Simulation summary

AgSr2Si (Amm2); DFT-r2SCAN; λ_ep: 0.361; mean free path of electrons at room temperature: 5.176 nm
InLa2Si2 (Immm); DFT-r2SCAN; λ_ep: 0.502; mean free path of electrons at room temperature: 5.040 nm
TaRhCu2 (I-4m2); DFT-PBEsol (remark: doubtful); λ_ep: 0.402
SnRh3 (Pm-3m); DFT-r2SCAN; λ_ep: 0.459; mean free path of electrons at room temperature: 4.475 nm
Ga4Pt2CaSr (Amm2); DFT-r2SCAN; λ_ep: 0.466; mean free path of electrons at room temperature: 6.382 nm
InZnSrGe2 (Imm2); DFT-r2SCAN; λ_ep: 0.459; mean free path of electrons at room temperature: 8.687 nm
Al2CuCo (Cmme); DFT-PBEsol (remark: doubtful); λ_ep: 0.109; mean free path of electrons at room temperature: 68.07 nm
W2Zr2C3 (Imm2), with the lattice vectors of Ti2W2C3; DFT-PBEsol; λ_ep: 0.495; mean free path of electrons at room temperature: 4.849 nm
RhRuHfMg (F-43m); DFT-r2SCAN; λ_ep: 0.236; mean free path of electrons at room temperature: 12.25 nm
SnAgLu2 (Fm-3m), with the lattice vectors of Y2AgSn; DFT-PBEsol; λ_ep: 0.805; mean free path of electrons at room temperature: 2.037 nm
Mo2Ta2CN (Pm); DFT-r2SCAN; λ_ep: 0.540; mean free path of electrons at room temperature: 5.308 nm
ordered Zr0.5Ti0.5Si (P21/m); DFT-r2SCAN; λ_ep: 0.139; mean free path of electrons at room temperature: 14.90 nm